{"compound": "interstitial O impurity at the asymmetric Σ75 grain boundary (3 -4 0)/(2 -11 10) of bcc W, misorientation angle 52.2°", "system": "MLIP stability rank 38/117 (rank 1 most stable), solute coverage 0.66 atoms/nm²", "method": "DFT (r2SCAN)", "remark": "not checked against measurements", "segregation energy from its most stable site in bulk W (negative if bound) [eV]": -2.06}